formula, symmetry, system, method, result
CaAu2Cd5, Immm, -, r²SCAN, enthalpy of formation -0.3 eV per atom
ScIn3S6, I4_1/amd, -, r2SCAN+rVV10, volume 23 Å³/atom
Fe3Ir4, C2/m, -, r²SCAN, enthalpy of formation -0.1 eV per atom
V8Mn2Fe, C2/m, -, r²SCAN, magnetic moment 0.0 μB/atom
antimony thiophosphate (SbPS4), P-1, (001) slab, r2SCAN+rVV10, surface energy 0.1 J m⁻²
SrMg2Ga2N4, Cm, (40-1) slab, r²SCAN, surface energy 1.2 J m⁻²
Mn3Fe2, R-3m, -, r²SCAN, shear modulus G 55 GPa; elastic modulus 139 GPa
Ba2CuO2Se, P4/mmm, -, r²SCAN, magnetic moment 0.0 μB/atom